r²SCAN gives a (10-10)-oriented surface of TiSi [#194] (11.8 Å film) an electronic density of states near the Fermi level (within about 0.2 eV) of 0.435 states/eV per atom. LAK gives a (001)-oriented surface of GeO2 [#141] (11.4 Å film) a VBM depth below vacuum of 6.90 eV. GGA-PBEsol predicts that a (10-10)-oriented surface of Sn3SeTe2 [#164] (7.6 Å film) has a surface formation energy of 0.37 J/m^2. GGA-PBEsol gives YNbO4 [#4] a minimum optical phonon frequency ω_min at the Γ point (imaginary modes negative) of 113.8 cm-1. GGA-PBEsol predicts that a film with its surfaces parallel to the (100) planes of Nb2C (about 11 Å thick, with Ta for the outermost Nb) has an average nearest-neighbor distance of 2.135 Å, a thickness excluding van der Waals radii of 9.443 Å and a distance from a substituted site to the nearest host atom in the film of 2.083 Å. r2SCAN+rVV10 predicts that PdTeSe [#156] has an electronic density of states near the Fermi level (within about 0.2 eV) of 0.406 states/eV per atom and a mean Fermi velocity ⟨v_F⟩ of 6.006 10⁵ m/s. GGA-PBE gives a neutral Ti vacancy (site 1 of 3) in Ti8Si7Ge [C2/m] (32-atom cell) an electronic density of states near the Fermi level (within about 0.4 eV) of 0.626 states/eV per atom. GGA-PBEsol predicts that Ta2WMo2 [Fmmm] has an electronic density of states near the Fermi level (within about 0.2 eV) of 0.550 states/eV per atom. MACE-MPA-0 (machine-learned potential) predicts that CsRb7O4 [P-43m] has an atomic volume of 27.1 Å^3/atom. GGA-PBE predicts that a neutral vacancy on the Ba sublattice in Ba2NbSnO6 [#123] (30-atom cell) (remark: doubtful) has an electronic density of states near the Fermi level (within about 0.4 eV) of 0.048 states/eV per atom. rev-vdW-DF2 gives GaAlSeS2 [#8] (remark: doubtful: it includes the strain energy of another functional's geometry) a mixing energy relative to GaAlS3 and GaAlSe3 in the Cm structure of 1.051 meV/atom. GGA-PBEsol gives a (11-20)-oriented surface of Si2CGe [#160] (3.4 Å film) (remark: doubtful: it includes the strain energy of another functional's geometry) a surface formation energy of 0.62 J/m^2. GGA-PBE predicts that a (11-20)-oriented surface of ordered PbTe0.5S0.5 [#166] (6.5 Å film) has a work function Φ of 4.35 eV. GGA-PBEsol gives a neutral vacancy on the Cu sublattice (site 2 of 4) in InCu7O4 [#12] (24-atom cell, from the pure elements) a defect formation enthalpy ΔH_f of 0.39 eV. PBE+D3(BJ) predicts that a (010)-oriented surface of monoclinic NaOH (6.7 Å film) has an electron affinity of 1.48 eV. PET-MAD-S 1.6 (machine-learned potential) gives InSbTe3 [#160] (remark: doubtful: it includes the strain energy of another functional's geometry) an E_f of -0.27 eV per atom. r²SCAN predicts that the neutral S self-interstitial in CaSO4 [#180] (36-atom cell, from the pure elements) (remark: doubtful: it includes the strain energy of another functional's geometry) has a defect formation enthalpy ΔH_f of 2.89 eV. GGA-PBEsol predicts that NiAs2O4 [#135] has a maximum local spin moment of 1.549 μ_B. GGA-PBE gives TiWCo4 [P-6m2] an E_f of -0.13 eV per atom. In experiments on CdSiAs2 (I-42d), the band gap is 1.55 eV (chalcopyrite, at Γ). PBE0@PBE gives chalcopyrite CdSiAs2 a calculated largest energy gap near the Fermi level of 1.896 eV and a calculated energy gap between occupied and unoccupied states of 1.896 eV. LDA gives a (11-20)-oriented surface of Al2CTe [#160] (10.8 Å film) an electron affinity of 4.07 eV. GGA-PBE predicts that a neutral Zr vacancy (site 1 of 3) in Zr5Al2C3 [R-3m] (30-atom cell) has an electronic density of states near the Fermi level (within about 0.4 eV) of 0.430 states/eV per atom. GGA-PBE gives Hf4TeS3O20 [Pm] (remark: doubtful) an electron effective mass m* of 2.09 m0. Experiment gives BN (hexagonal, P63/mmc) a band gap of 6.4 eV (approximate). HSE06 gives w-BN [#186] a calculated electronic band gap of 6.57 eV. GGA-PBEsol gives the (11-20) surface of KTiPBr [R3m] (7.5 Å film) (remark: doubtful: the cells may differ in a second way, such as a distortion that only some of them made, so their differences needn't come from the stated change) a VBM depth below vacuum of 2.53 eV. r²SCAN predicts that a Bi dopant on a S site (next to 3 Sn) in HfSn3S8 [#166] (1 in 32) (remark: doubtful) has a net μ_spin per cell of 0.500 μ_B and a maximum local spin moment of 0.032 μ_B. rev-vdW-DF2 gives W2TiMoSe8 [#25] an electronic density of states near the Fermi level (within about 0.4 eV) of 0.320 states/eV per atom and a mixing energy relative to WMoSe4 and WTiSe4 in the Pmma structure of 1.844 meV/atom. SCAN gives a Sb dopant on a Ge site in ordered Ge0.75Si0.25O2 [#148] (1 in 6) (remark: doubtful: it includes the strain energy of another functional's geometry) a substitution energy of 2.24 eV. GGA-PBE predicts that a (001)-oriented surface of LuTaO4 [#13] (5.2 Å film) has a calculated electronic band gap of 3.32 eV. r2SCAN+D3(BJ) gives P substituting for S (site 1 of 2) in In2SeS [R3m] (1 in 8) a calculated largest energy gap near the Fermi level of 0.649 eV and a calculated energy gap between occupied and unoccupied states of 0.000 eV. MACE-MPA-0 (machine-learned potential) gives a Br dopant on a Se site (next to 2 As and 4 Sb) in AsSbSeTe2 [#5] (1 in 6) a substitution energy of -0.32 eV. WC predicts that a (110)-oriented surface of LiCdPtSn [#216] (9.2 Å film) (remark: doubtful: it includes the strain energy of another functional's geometry) has a surface formation energy of 0.83 J/m^2.